Within r²SCAN ΔSCF, a metal with a share of the trapped electrons at an O vacancy holding one H (charge -1; with two electrons trapped on metals) in amorphous 1:4:1 indium-gallium-zinc oxide (remark: not checked against measurements; a learned potential made the glass; some sites may ionize in a larger cell; some sites include a lasting rearrangement of the glass; most sites are probably less stable than at charge +1) is found to have a scatter (1σ) of the core-level Ga 2p binding-energy shift (over 7 sites where that is Ga) of 0.39 eV.